DFT results

Q: What does PBE+SOC give for TaMo (Cmmm) ((100) biaxial strain, ε = +0.75%)?
A: The calculated band-gap energy is 0.00 eV.

Task: estimate the GW (G0W0@LDA) result for hydrogen (H) (I4/mmm) (uniaxially strained by +2.4% along [001], zero transverse strain).
Answer: calculated band-gap energy 14.40 eV
Measurements on unstrained H2 (solid, P63/mmc) find an optical gap of 11.1 eV (solid hydrogen, absorption edge, approximate).

Task: estimate the HSE06@PBE result for HfGeSi2O8 (Imm2) (at 10 GPa).
Answer: calculated band-gap energy 4.94 eV

Q: What does rSCAN give for ordered In₀.₅Ga₀.₅P (P4̄m2) (lattice fixed to that of InGaAs₂)?
A: The calculated band-gap energy is 0.68 eV.
Experimentally, unstrained In0.5Ga0.5P (phase not stated) has a band gap of 1.86 eV (lattice-matched to GaAs; varies with ordering).